Calculated properties

Q: What does r2SCAN+U+rVV10 give for Rb₃CrCl₆ [R-3c]?
A: The mean phonon frequency (Rb) is 76 cm-1, the mean phonon frequency (Cr) is 242 cm-1 and the mean phonon frequency (Cl) is 163 cm-1.